| Crystal | Symmetry | Method | Result | experimental value |
|---|---|---|---|---|
| KIBrCl | C2/m, #12 | r2SCAN meta-GGA | electronic dielectric constant 3.72 | - |
| LiBF4 | I-4, #82 | r2SCAN meta-GGA | electronic dielectric constant 1.62 | - |
| SrTh2N2F4 | I4/mmm, #139 | r2SCAN meta-GGA | electronic dielectric constant 3.91 | - |
| ScP3O9 | R3 | r2SCAN meta-GGA | electronic dielectric constant 2.15; lowest optical phonon frequency at Γ 61 1/cm; highest phonon frequency at Γ with the non-analytical term correction 1323 1/cm | - |
| ThO(CO3) | Pmm2, #25 | r2SCAN meta-GGA | electronic dielectric constant 3.01 | - |
| Ag3AsBr6 | C2/m, #12 | r2SCAN meta-GGA | electronic dielectric constant 6.61; lowest optical phonon frequency at Γ 22 1/cm; highest phonon frequency at Γ with the non-analytical term correction 199 1/cm; mean polar phonon frequency 24 1/cm | - |
| Na2SrTa2O7 | I4/mmm, #139 | r2SCAN meta-GGA | electronic dielectric constant 3.86; lowest optical phonon frequency -44 1/cm; highest phonon frequency at Γ with the non-analytical term correction 864 1/cm | - |
| NaLiBeF4 | Pnma | r2SCAN meta-GGA | electronic dielectric constant 1.80; lowest optical phonon frequency 67 1/cm; highest phonon frequency at Γ with the non-analytical term correction 976 1/cm; 1/ε_∞ − 1/ε_0 0.378 | - |
| ScHO | R-3m, #166 | r2SCAN meta-GGA | electronic dielectric constant 5.38; lowest optical phonon frequency 176 1/cm; highest phonon frequency at Γ with the non-analytical term correction 1338 1/cm; highest principal index of refraction 2.35; maximum principal-axis Born charge Z* for Sc 4.04 e | - |
| Rb5Lu3F14 | P4/mnc | r2SCAN meta-GGA | electronic dielectric constant 2.03; lowest optical phonon frequency at Γ 17 1/cm; highest phonon frequency at Γ with the non-analytical term correction 547 1/cm | - |
| LiInTe2 | I222 | r2SCAN meta-GGA | electronic dielectric constant 7.37 | - |
| calcite-type InBO3 | - | r2SCAN meta-GGA | electronic dielectric constant 3.42; lowest optical phonon frequency at Γ 155 1/cm; highest phonon frequency at Γ with the non-analytical term correction 1388 1/cm | - |
| KLiHfTe3 | P21/m, #11 | r2SCAN meta-GGA | electronic dielectric constant 7.21; lowest optical phonon frequency 37 1/cm; highest phonon frequency at Γ with the non-analytical term correction 367 1/cm; highest principal index of refraction 3.09; maximum principal-axis Born charge Z* for Hf 7.58 e | - |
| Na3Al(PO4)2 | R3, #146 | DFT (PBEsol) | electronic dielectric constant 2.61; lowest optical phonon frequency at Γ 35 1/cm; highest phonon frequency at Γ with the non-analytical term correction 1221 1/cm; 1/ε_∞ − 1/ε_0 0.268 | - |
| CsLi2YF6 | Fm-3m | HSE06 hybrid DFT | electronic dielectric constant 2.62; lowest optical phonon frequency at Γ -275 1/cm; highest phonon frequency at Γ with the non-analytical term correction 528 1/cm | - |
| OsSeS | Pmn21, #31 | r2SCAN meta-GGA | electronic dielectric constant 16.76; lowest optical phonon frequency 116 1/cm; highest phonon frequency at Γ with the non-analytical term correction 433 1/cm; highest principal index of refraction 4.29; ⟨Z*⟩(Os) -5.10 e | - |
| Sr(BF4)2 | I4/m, #87 | r2SCAN meta-GGA | electronic dielectric constant 1.71 | - |
| LiTcO4 | Fd-3m, #227 | r2SCAN meta-GGA | electronic dielectric constant 2.87; lowest optical phonon frequency 95 1/cm; highest phonon frequency at Γ with the non-analytical term correction 993 1/cm; frequency of Li vibrating in phase with its periodic images 316 1/cm | - |
| rhombohedral PbZrO3 | R3c, #161 | r2SCAN meta-GGA | electronic dielectric constant 5.50; lowest optical phonon frequency at Γ 52 1/cm; highest phonon frequency at Γ with the non-analytical term correction 786 1/cm; mean polar phonon frequency 96 1/cm | PbZrO3 (Pbam): electronic permittivity = 4.8 |
| CsHgTaTe4 | I-4, #82 | r2SCAN meta-GGA | electronic dielectric constant 6.35; lowest optical phonon frequency 23 1/cm; highest phonon frequency at Γ with the non-analytical term correction 220 1/cm; cesium vibration frequency with the remaining atoms frozen 38 1/cm | - |
| BaSrNCl | R3m, #160 | r2SCAN meta-GGA | electronic dielectric constant 4.63 | - |
| Pd2TeCl2 | Ibam, #72 | r2SCAN meta-GGA | electronic dielectric constant 8.70 | - |
| KSrTaO4 | P4/nmm, #129 | r2SCAN meta-GGA | electronic dielectric constant 3.74; lowest optical phonon frequency at Γ 49 1/cm; highest phonon frequency at Γ with the non-analytical term correction 811 1/cm; frequency of the softest polar mode 96 1/cm; birefringence Δn at zero frequency 3.52 | - |
| K2Li2ZrTe4 | C2/m, #12 | r2SCAN meta-GGA | electronic dielectric constant 7.47; lowest optical phonon frequency 55 1/cm; highest phonon frequency at Γ with the non-analytical term correction 365 1/cm; highest principal index of refraction 3.11; maximum principal-axis Born charge Z* for Zr 8.65 e | - |
| Li2HgO2 | I4/mmm | r2SCAN meta-GGA | electronic dielectric constant 3.36; lowest optical phonon frequency at Γ 158 1/cm; highest phonon frequency at Γ with the non-analytical term correction 763 1/cm | - |
| Al2O3 | Pna21, #33 | r2SCAN meta-GGA | electronic dielectric constant 3.03; lowest optical phonon frequency 137 1/cm; highest phonon frequency at Γ with the non-analytical term correction 952 1/cm; 1/ε_∞ − 1/ε_0 0.242 | Al2O3 (phase not stated): electronic permittivity = 3.1 (from n squared) |
| Ge3SeS2 | Pnma, #62 | r2SCAN meta-GGA | electronic dielectric constant 9.90; lowest optical phonon frequency at Γ 31 1/cm; highest phonon frequency at Γ with the non-analytical term correction 324 1/cm | - |
| NaSnP | R3m, #160 | r2SCAN meta-GGA | electronic dielectric constant 9.00; lowest optical phonon frequency at Γ 86 1/cm; highest phonon frequency at Γ with the non-analytical term correction 325 1/cm; frequency of Na vibrating in phase with its periodic images 119 1/cm | - |
| GaAs | - | r2SCAN meta-GGA | electronic dielectric constant 11.63; lowest optical phonon frequency at Γ 265 1/cm; highest phonon frequency at Γ with the non-analytical term correction 287 1/cm; 1/ε_∞ − 1/ε_0 0.0124 | electronic permittivity = 10.9 (used at 9-11 um) |
| SrPb3O6 | R3, #146 | r2SCAN meta-GGA | electronic dielectric constant 6.86; lowest optical phonon frequency at Γ 84 1/cm; highest phonon frequency at Γ with the non-analytical term correction 600 1/cm; mean polar phonon frequency 147 1/cm | - |
| orthorhombic Sc2Mo3O12 | - | r2SCAN meta-GGA | electronic dielectric constant 3.18; lowest optical phonon frequency 26 1/cm; highest phonon frequency at Γ with the non-analytical term correction 1008 1/cm; maximum principal-axis Born charge Z* for Sc 5.83 e; highest principal index of refraction 1.80 | - |
| RaHfSeS2 | Ima2 | r2SCAN meta-GGA | electronic dielectric constant 8.39 | - |